Simulation summary

amorphous InGaZnO4 (cooled at 3 K/ps), O atom (bonded to 1 Ga and 2 Zn; to 1 In, 1 Ga and 2 Zn without the defect; 3.56 Å from the defect) at an O vacancy holding one H (charge -1; as H on metal; the missing O was bonded to 2 In, 1 Ga and 1 Zn; nearest metals Zn at 1.7 Å, Ga at 1.7 Å, In at 2.0 Å, In at 2.3 Å and Zn at 3.2 Å); r²SCAN (remark: not checked against measurements; a learned potential made the glass; it may ionize in a larger cell; metals trap two of the electrons, and in HSE06 such forms are almost never as stable as charge +1; without the cell's charged background, about 0.2 eV higher per unit of positive charge; with the core hole its sign may differ); ΔE_B(O 1s, initial state) with respect to the pristine-film O average -0.17 eV; initial-state contribution to the O 1s binding energy shift, referenced to the same atom with no defect present -0.16 eV